Computed values

crystal; theory; remark; result
P4/mmm MnAl(001) on Fm-3m TiC(100); r2SCAN+rVV10; -; "work of separation W_sep 2.86 J m⁻²; smallest cross-interface atomic separation 2.05 Å"
Fm3̄m Pt(100)/I4/mmm Ba₄Sb₂O(001); r2SCAN+rVV10 with HSE06 band edges; this method failed a lab check: a barrier's change between two metals on one substrate; "n-type SBH 0.204 eV; p-type SBH 0.752 eV"